Q: What does DFT-LDA give for a two-dimensional (2D) nanosheet of CdPbO2 (remark: doubtful)?
A: The ionization potential is 4.37 eV.

Q: What does r2SCAN meta-GGA give for a sheet of SnGe5Te3Se3 (remark: doubtful)?
A: The ionization potential is 4.73 eV.

Q: What does DFT-LDA give for a two-dimensional (2D) nanosheet of ordered GaSe0.25S0.75 (ΔL/L0 = +1.6% along the in-plane direction orthogonal to a shortest lattice vector, other dimensions clamped) (remark: doubtful)?
A: The ionization potential is 6.34 eV.

Task: estimate the r2SCAN meta-GGA result for a sheet of InGaS2 (+1% biaxial strain in its plane) (remark: doubtful).
Answer: ionization potential 6.70 eV

Task: estimate the LAK result for a two-dimensional (2D) nanosheet of GeSSe (biaxial in-plane strain ε = +3%) (remark: doubtful).
Answer: ionization potential 6.89 eV

Q: What does GGA-PBE give for a two-dimensional (2D) nanosheet of Sn3GeSSe2Te (remark: doubtful)?
A: The ionization potential is 4.48 eV.

Task: estimate the HSE06 hybrid DFT result for a two-dimensional (2D) nanosheet of Sb2SeTe2 (biaxial in-plane strain ε = +3%) (remark: doubtful).
Answer: ionization potential 5.40 eV

Task: estimate the DFT-LDA result for a two-dimensional (2D) nanosheet of TiSSe (in the unit cell of SnSSe) (remark: doubtful).
Answer: ionization potential 6.01 eV